According to r2SCAN+D4, MgZn3Se4 (P-43m, cubic) has a calculated minimum direct band gap of 2.175 eV.
According to HSE, Rb2KAu3As2 (R-3m, rhombohedral) (pressure: 2 GPa) has a calculated minimum direct band gap of 1.802 eV.
At the HSE level, AcRhH6 (R-3m, rhombohedral) shows a calculated minimum direct band gap of 3.371 eV.
At the HSE level, MgGa4O7 (C2/c, monoclinic) shows a calculated minimum direct band gap of 4.510 eV.
At the LDA (VWN) level, CsRbMg2As2 (P4mm, tetragonal) shows a calculated minimum direct band gap of 0.920 eV.
According to SCC-DFTB (tight binding), silicon (C2/m, monoclinic) (uniaxial [100] strain of -1%) has a calculated minimum direct band gap of 1.183 eV. Experiment gives unstrained Si (Fd-3m) a smallest direct gap of 3.4 eV (298 K, at Γ).
At the TASK level, CsPN2 (Fd-3m, cubic) shows a calculated minimum direct band gap of 4.190 eV.
At the HSE level, Zn2SSe (P3m1, trigonal) (+2.25% uniaxial deformation along [0001], cell otherwise fixed) shows a calculated minimum direct band gap of 2.498 eV.
At the HSE level, Zn6Te5O (Pm, monoclinic) shows a calculated minimum direct band gap of 0.399 eV and a harmonic mean of the directional hole effective masses of 0.237 m_0.
At the r²SCAN level, Pb2SiS4 (Ama2) shows a calculated minimum direct band gap of 2.139 eV.
According to vdW-DF2, NaSr2CsCl6 (R3, rhombohedral) has a calculated minimum direct band gap of 4.674 eV.
According to HSE, Na2Pb2S3 (C2/m, monoclinic) has a calculated minimum direct band gap of 2.134 eV.